Formula  Symmetry  System  Method  Result
vacancy-ordered double perovskite rubidium hexachloroplatinate  -  (001) biaxial strain, ε∥ = +1%, ε⊥ = 0  r²SCAN  energy relative to the unstrained cell 0.568 meV/atom; mean in-plane stress, positive in tension 0.318 GPa
FePdS2  P-6m2  -2% uniaxial strain along [0001]  MACE-MPA-0 (machine-learned potential)  energy relative to the unstrained cell 4.898 meV/atom; uniaxial stress, positive in tension -5.104 GPa